K3SbTe3 (P213); r2SCAN and r2SCAN+rVV10; wavenumber of the highest-lying longitudinal polar phonon 177 cm^-1
B2 ErZn; r²SCAN; mean on-site force constant Φ_ii of Er 86 N/m; mean on-site force constant Φ_ii of Zn 53 N/m
double perovskite Ba2NiOsO6; GGA-PBEsol; resistivity ρ at 300 K 73.0 uOhm cm
SrCuScSe2S (Cmcm), holes; HSE06+SOC; Seebeck coefficient at 600 K and a carrier concentration of 1e+18 cm⁻³ 556 uV/K; Seebeck coefficient at 600 K and a carrier concentration of 1e+19 cm⁻³ 361 uV/K; Seebeck coefficient at 600 K and a carrier concentration of 1e+20 cm⁻³ 190 uV/K; Seebeck coefficient at 600 K and a carrier concentration of 1e+21 cm⁻³ 84 uV/K
SrSi(PO4)2 (C2/m); r²SCAN; calculated band gap 6.33 eV
MgNi4O8 (R-3m), at 300 K; r2SCAN+U; median mean free path of heat-carrying phonons 76 nm; median v_g of heat-carrying phonons 4.5 km s⁻¹; median τ_ph (heat carriers) 15 ps
BaZrN2 (P4/nmm); r²SCAN; optical dielectric constant 6.78; lattice contribution to the permittivity ε_latt 23.2; refr. index 2.60; Δn 0.045; sub-bandgap reflectance 0.198; α_e 11.5 Å³ per formula unit
BaFe4Sb2O12 (I4/m); r2SCAN+U and HSE06; low-frequency dielectric constant 17.8
skutterudite Sn3Ir2Se3, at 300 K; r²SCAN; cutoff frequency for 50% of the phonon heat transport 34 cm^-1; cutoff frequency for 90% of the phonon heat transport 67 cm^-1
HoAu3Al7 (R-3c); r²SCAN; superconducting critical temperature T_c at μ* = 0.10 without 4f magnetic moments 0.00 K; superconducting critical temperature T_c at μ* = 0.16 without 4f magnetic moments 0.00 K
ZrRhSi (Pnma); r²SCAN; plasma frequency along the a axis 2.5 eV; ω_p (E ∥ b) 3.2 eV; plasma energy along the c axis 3.4 eV
K2Ca3Si3O10 (C2/c), at 300 K; r²SCAN; phonon thermal conductivity along the a axis 1.8 W/mK; lattice thermal conductivity κ_l in the b direction 1.3 W/mK; lattice thermal conductivity along the c axis 1.6 W/mK
monocalcium phosphate (CaH4P2O8) (P-1); r²SCAN (remark: has imaginary modes; without LO-TO splitting); highest Γ-point phonon frequency 3488 cm^-1
ZrTi2Ni4As4 (Pm), conduction electrons; HSE06+SOC; Seebeck coefficient at 900 K and a carrier concentration of 1e+18 cm⁻³ 3 uV/K; Seebeck coefficient at 900 K and a carrier concentration of 1e+19 cm⁻³ 2 uV/K; Seebeck coefficient at 900 K and a carrier concentration of 1e+20 cm⁻³ -2 uV/K; Seebeck coefficient at 900 K and a carrier concentration of 1e+21 cm⁻³ -31 uV/K
BaLaGa3O7 (Cmm2); r²SCAN; elastic constant C11 203 GPa; elastic constant C12 73.8 GPa; elastic constant C13 76.2 GPa; elastic constant C22 169 GPa; elastic constant C23 61.5 GPa; elastic constant C33 163 GPa
SrGaAsO (P63mc); r²SCAN; root-mean-square displacement of Sr along one axis at 298 K 0.095 Å; root-mean-square displacement of Ga along one axis at 298 K 0.089 Å; root-mean-square displacement of As along one axis at 298 K 0.087 Å; root-mean-square displacement of O along one axis at 298 K 0.096 Å
Mg2Rh5GaB2 (P4/mbm), holes; r2SCAN+SOC (remark: The undoped crystal's own electrons and holes change the coefficient by 10 μV/K or more up to 10²¹ per cm³ at 300 K, up to 10²¹ at 600 K and up to 10²¹ at 900 K, and the second set's often at heavier doping and lower temperature too. Those values hang on the overlap, and on giving electrons and holes the same relaxation time. r2SCAN can close a real gap); Seebeck coefficient at 600 K and a carrier concentration of 1e+18 cm⁻³ 19 uV/K; Seebeck coefficient at 600 K and a carrier concentration of 1e+19 cm⁻³ 19 uV/K; Seebeck coefficient at 600 K and a carrier concentration of 1e+20 cm⁻³ 19 uV/K; Seebeck coefficient at 600 K and a carrier concentration of 1e+21 cm⁻³ 16 uV/K
CrSnVO6 (P42nm); r2SCAN+U; max. phonon frequency 789 cm^-1; DOS-weighted average phonon frequency ω_av 394 cm^-1; Debye temp. (from avg. phonon frequency) 756 K; largest gap in the vibrational density of states (VDOS) 18 cm^-1; zero-point energy 73.3 meV per atom; constant-volume specific heat (Cv, 298 K) 0.518 kJ/(kg K)
SrCaTi2N4 (P4mm); r²SCAN; Sr c-axis RMS displacement at 298 K 0.074 Å; square root of the mean-square displacement (MSD) of Sr along an axis normal to c at 298 K 0.082 Å; Ca c-axis RMS displacement at 298 K 0.081 Å; square root of the mean-square displacement (MSD) of Ca along an axis normal to c at 298 K 0.112 Å; Ti c-axis RMS displacement at 298 K 0.059 Å; square root of the mean-square displacement (MSD) of Ti along an axis normal to c at 298 K 0.062 Å
Li2ZnGeS4 (Pc); r²SCAN (remark: without LO-TO splitting); highest Γ-point phonon frequency 409 cm^-1
CuMnIn2Se4 (I-42m); r2SCAN+rVV10 (remark: has imaginary modes); largest imaginary phonon frequency -85 cm^-1; max. phonon frequency 214 cm^-1
BaSnF6 (R-3), holes; r2SCAN+SOC (remark: The holes are so heavy that they may hop rather than move in bands, which the calculation assumes); largest ratio of power factor to scattering time at room temperature 13 ×10¹⁰ W/(m K² s); largest ratio of power factor to scattering time at 600 K 16 ×10¹⁰ W/(m K² s); largest ratio of power factor to scattering time at 900 K 17 ×10¹⁰ W/(m K² s)
Na2PtS2 (Cmc21), at 300 K; r²SCAN; phonon thermal conductivity along the a axis 6.4 W/mK; lattice thermal conductivity κ_l in the b direction 1.1 W/mK; lattice thermal conductivity along the c axis 1.0 W/mK
BiSbSe3 (Pnma); r2SCAN+rVV10; dω/dP of the highest-frequency phonon -3.8 cm-1/GPa; mode Grüneisen parameter of the highest-frequency phonon -0.51; minimum mode Grüneisen parameter γ_min (ω ≥ 50 cm-1) -0.8; bulk modulus B 27 GPa
SrCaS2 (P4/nmm); r2SCAN+rVV10 and r2SCAN; wavenumber ν̃ of the most intense IR line 183 cm^-1; intensity of the strongest infrared line 651 km/mol; total intensity of the IR-active modes 1587 km/mol; wavenumber of the highest-lying longitudinal polar phonon 344 cm^-1
ordered Mg0.5Zn0.5S (Cm); r²SCAN; average LO phonon energy 47 meV
Ni2ScSbO6 (R3); PBEsol+U; low-frequency dielectric constant 12.9
P-copper tungsten sulfide; r2SCAN and r2SCAN+rVV10; highest linear electro-optical (Pockels) coefficient 1.27 pm/V; largest EO figure of merit n³r 16.3 pm/V; highest n³r normalized by the relative permittivity in the field direction 2.64 pm/V
Ba4In2Se2S5 (P4/mbm); r2SCAN and r2SCAN+rVV10; low-frequency dielectric constant 12.7
La2GeMoO8 (I-4); r²SCAN (remark: signs depend on the cell's orientation); piezoelectric constant d14 -25.8 pC/N; piezoelectric constant d15 -6.2 pC/N; piezoelectric constant d31 -21.2 pC/N; piezoelectric constant d36 -49.2 pC/N
Rb2PtS2 (Immm); HSE; optical dielectric constant 4.77; refr. index 2.18; Δn 0.726; sub-bandgap reflectance 0.138; α_e 17.1 Å³ per formula unit
TlSrVO4 (P212121); r²SCAN (remark: signs depend on the cell's orientation); Pockels tensor component r41 -0.36 pm/V; Pockels tensor component r52 -0.21 pm/V; Pockels tensor component r63 0.04 pm/V